Simulation summary

Formula	Space group	System	Method	Remark	Result
HgInAsSe	R3m	mobile electrons	r²SCAN + SOC	The undoped crystal's own electrons and holes change the coefficient by 10 μV/K or more up to 10¹⁸ per cm³ at 300 K, up to 10¹⁸ at 600 K and up to 10¹⁹ at 900 K, and the second set's often at heavier doping and lower temperature too. Those values hang on the gap, and on giving electrons and holes the same relaxation time. r2SCAN can close a real gap	thermopower at 600 K for a doping level of 1e+18 cm⁻³ -71 uV/K; thermopower at 600 K for a doping level of 1e+19 cm⁻³ -81 uV/K
Pr2MgNi2	P4/mbm	-	r2SCAN	-	Δa/a (%) per 1% ΔV/V 0.36; percent change in lattice parameter c per 1% change in volume 0.28
MgZn₂F₆	P-31m	at T = 600 K	r2SCAN	-	κL 3.1 W/(m·K); isotope-pure lattice thermal conductivity (LTC) 3.1 W/(m·K); lattice thermal conductivity of a polycrystal with 100 nm grains 2.7 W/(m·K); lattice thermal diffusivity 0.86 mm²/s; volumetric heat capacity at constant volume 3.58 MJ/(m³ K); Cv-weighted anharmonic phonon linewidth as % of frequency 6.4
SrTi₂O₅	C2	-	r2SCAN	-	dominant Raman mode frequency 554 cm-1; percent area of the most intense Raman band 8; scattering efficiency of the most intense Raman band 370 ×10⁻⁹ per cm per sr; Raman scattering efficiency integrated over the whole spectrum 4400 ×10⁻⁹ per cm per sr; isotropic average of the electronic dielectric tensor 4.78
CdBeS₂	P-4m2	at T = 600 K	r2SCAN	-	frequency at which the normalised accumulated lattice thermal conductivity for 100 nm crystallites reaches 50% 82 cm-1; frequency at which the normalised accumulated lattice thermal conductivity for 100 nm crystallites reaches 90% 234 cm-1
NbRhGe	Pnma	mobile holes (h⁺)	HSE06 + SOC	-	maximum S²σ/τ at room temperature 1.6 ×10¹⁰ W/(m K² s); maximum S²σ/τ at 600 K 4.9 ×10¹⁰ W/(m K² s); maximum S²σ/τ at 900 K 7.7 ×10¹⁰ W/(m K² s)
Ag2MnS3	Cc	-	r2SCAN	-	average Ag vibrational frequency ωav 72 cm-1; average Mn vibrational frequency ωav 197 cm-1; average S vibrational frequency ωav 214 cm-1
Na₄OI₂	I4/mmm	mobile holes (h⁺)	r²SCAN + SOC	The holes are so heavy that they may hop rather than move in bands, which the calculation assumes	thermopower at room temperature for a doping level of 1e+18 cm⁻³ 729 uV/K; thermopower at room temperature for a doping level of 1e+19 cm⁻³ 531 uV/K; thermopower at room temperature for a doping level of 1e+20 cm⁻³ 338 uV/K; thermopower at room temperature for a doping level of 1e+21 cm⁻³ 170 uV/K